Simulation summary

compound	space group	case	functional	slip vector length [Å]
cubic silicon carbide	F-43m, #216	slip by 1/2[1-10] on the (111) plane, in the shuffle set, under 2% compressive biaxial strain in the plane	r²SCAN	3.019
hexagonal cadmium selenide	P63mc, #186	slip by 1/3[-12-10] on the (10-10) plane, between atomic planes 1.25 Å apart, between its closer planes	r²SCAN	4.340
Ti	P63/mmc	slip by 1/3[1-100] on (0001), under 2% compressive biaxial strain in the plane	r²SCAN	1.661
cubic nickel monoaluminide	Pm-3m, #221	slip along [001] on the (110) plane, under 3% tensile strain along the plane's normal, counting the work against that constant stress	r²SCAN	2.864
cubic zinc selenide	F-43m, #216	slip by 1/2[1-10] on the (111) plane, in the shuffle set, under 2% tensile biaxial strain in the plane	r²SCAN	4.087
BN	F-43m	slip by 1/6[11-2] on (111), in the glide set, under 2% tensile biaxial strain in the plane	r²SCAN	1.503
Si	P63/mmc	slip by 1/3[1-100] on (0001), in the glide set	r²SCAN	2.212
tetragonal tantalum phosphide	I41md, #109	slip along [100] on the (010) plane, between atomic planes 1.66 Å apart	r²SCAN	3.323